First-principles data

Within r2SCAN+rVV10, polar orthorhombic (Pca21) Hf0.5Zr0.5O2 with Al on 6.25% of the cation sites and P on 6.25% of the cation sites (stress-free, one quasi-random Hf14Zr14Al2P2O64 cell) is found to have a mean Bader net atomic charge on aluminum of 2.58 e, a mean Bader net atomic charge on hafnium of 2.73 e, a mean Bader net atomic charge on zirconium of 2.69 e, a mean Bader net atomic charge on phosphorus of 3.85 e and a mean Bader net atomic charge on oxygen of -1.39 e. the reaction Si2Cl6* → SiCl2SiCl3* + Cl* on Si-terminated PtSi(011) (axes b < a < c) precovered with 3.8 CH2CHCH2 per nm² (1.58 nm² cell) was studied in rev-vdW-DF2 (remark: the barrier may be too high, as the path starts above the reactants' lowest state; the barrier may be too low, as DFT didn't follow the whole path), where its length of the breaking Si-Cl bond in the transition state equals 2.53 Å, its rigid-slab imaginary frequency at the first-order saddle point, given as a positive number equals 102 cm⁻¹, its net Bader charge of the adsorbate at the transition state equals -0.68 e and its zero-point vibrational energy correction to the forward reaction barrier equals -0.05 eV. Within rev-vdW-DF2, Mo(CH2CHCH2)Cp(CO)2 adsorbed on Mo(111) (remark: this method missed its lab check on binding energies; some starts fell apart, so it may be short-lived) is found to have a G_ads (harmonic), 10 Pa, 200 °C of -3.42 eV, a G_ads (harmonic), 10 Pa, 300 °C of -3.07 eV and a G_ads (harmonic), 10 Pa, 400 °C of -2.73 eV. Ca2Pt2Cd in Immm was studied in DFT-r2SCAN (remark: not checked against measurements), where its electron-phonon coupling strength λ equals 0.247, its electron–phonon transport coupling parameter λtr for current along a equals 0.257, its transport e-ph coupling strength in the b direction, λtr,b equals 0.247, its λtr along the c axis equals 0.221 and its ωln (log-averaged phonon frequency) equals 10.7 meV. Within PBE0-D3(BJ)/SMD//B3LYP-D4, NH2O⁻-induced Si–C bond scission in Si(OSiH3)2(OH)–CH3 (low-k OSG cluster model) in aqueous solution (associative alternative to the lowest reaction path identified, at 1 M etchant with 3 more explicit waters) (remark: this method missed its lab check) is found to have a maximum Gibbs energy rise from the reactants or any minimum to a later transition state at 25 °C of 156.3 kJ mol⁻¹. Within DD-r2SCAN, the Sc–Sc complex (ScSi–ScSi) in 4H-silicon carbide (kk configuration on Si sites, total magnetic moment 1 μ_B for q = -1 and 0 μ_B for q = -2) (remark: the pair isn't bound at some charges; such values missed their lab check) is found to have a vertical transition energy for radiative electron capture, initial charge state -1 of 2.02 eV, a vertical optical transition energy for electron ionization at q = -2 of 2.76 eV, a vertical emission energy for radiative hole capture at charge state -2 of 0.75 eV and a vertical photoionization energy for hole emission from charge state -1 of 1.49 eV. C on O's site next to Mg on Hf's site in monoclinic HfO2 in P21/c (charge 0, spin 1, on the O site with 3 Hf at a mean 2.08 Å, about C1 symmetry, nucleus: Mg with 6 O at 1.99 to 2.31 Å and 1 C at 2.36 Å, part of the defect, 2.36 Å from the atom with the most spin) was studied in r2SCAN on HSE06 geometries (remark: the ground state is unsure; the isotropic part lacks core polarization), where its ²⁵Mg Fermi contact term a_iso equals 0.81 MHz and its ²⁵Mg axial hyperfine parameter b (A∥ = a + 2b) equals -0.35 MHz. Within DFT-r2SCAN, an O atom (bonded to 1 In and 2 Zn; 3.73 Å from the defect) at interstitial H (charge -1; as a hydroxyl; nearest metals Zn at 2.5 Å, In at 2.5 Å, Zn at 2.5 Å, Zn at 2.6 Å and In at 2.7 Å) in In-Ga-Zn oxide (amorphous, 2:1:3 metal atomic ratio) (remark: not checked against measurements; a learned potential made the glass; it may ionize in a larger cell; metals trap two of the electrons, and in HSE06 such forms are almost never as stable as charge +1; without the cell's charged background, about 0.2 eV higher per unit of positive charge; with the core hole its sign may differ) is found to have an initial-state O 1s core-level binding energy shift relative to the O average in the defect-free film of -0.70 eV and an O 1s binding energy shift in the initial-state approximation, relative to the same atom without the defect of -0.37 eV. An O atom (in Br2HOSn; bonded to H and Sn, and to Ga of the surface) of the adsorbed product of the step O-SnBr3* + H2O → O-SnBr2(OH)* + HBr (earlier: SnBr4 binds at O-H and loses Br as HBr) on non-crystalline InGaZnO4 carrying 6.9 OH per nm² of surface (coverage 0.86 × 10¹⁴ cm⁻²) was studied in r2SCAN on r2SCAN+rVV10 geometries (remark: one small patch, and a learned potential made the glass; the surface is metastable, as it has a lower form; the product may have lower forms), where its ground-state QTAIM charge of O equals -1.27 e, its q_Bader(O) with the core hole (hole charge included) equals -0.83 e and its increase in the adsorbate's Bader electron population with the core hole (an overestimate of the charge transfer) equals 0.24. The N–Zr complex (NO–ZrLa) in A-type lanthanum oxide (charge +3, spin 1/2, on the O site with 4 La at a mean 2.39 Å, about C1 symmetry, nucleus: La with 7 O at 2.32 to 2.75 Å and 1 N at 3.26 Å, 3.26 Å from the atom with the most spin) was studied in DFT-HSE06, where its integrated spin magnetization in the atom's Voronoi volume equals 0.005 electrons, its p-orbital spin population in the atom's PAW sphere equals 0.002 electrons, its d-orbital spin population in the atom's PAW sphere equals 0.001 electrons and its Nf↑ − Nf↓ in the atom's PAW sphere equals 0.001 electrons. Within G0W0@ωB97X-D3(BJ)//ωB97X-D3(BJ), gaseous SnCl3I (name: trichloroiodotin) (remark: not checked against measurements) is found to have an electron binding energy of occupied level 8, numbered downward from the highest with degenerate levels taken together of 22.2 eV, an electron binding energy of occupied level 9, numbered downward from the highest with degenerate levels taken together of 25.3 eV and an electron binding energy of occupied level 10, numbered downward from the highest with degenerate levels taken together of 26.0 eV. Within HSE06-D3(BJ)//r2SCAN+rVV10 with a CCSD(T) cluster correction, the reaction O-P(NMe2)2* + H2O → O-P(NMe2)(OH)* + HNMe2 (co-reactant's ligand exchange; following O-H* + P(NMe2)3 → O-P(NMe2)2* + HNMe2; the grafted P is bonded to one O of the surface) on α-cristobalite SiO2(101) with 4.9 single silanols per nm² (1.63 nm² cell) (remark: not checked against measurements) is found to have an E(pre-reaction complex) − E(surface) − E(gas-phase reactant) of -0.76 eV, a net energy change from isolated reactants to isolated products of 0.01 eV, a reaction energy from isolated reactants to adsorbed products (before desorption) of -0.71 eV and an energy required to desorb the gaseous product of 0.72 eV.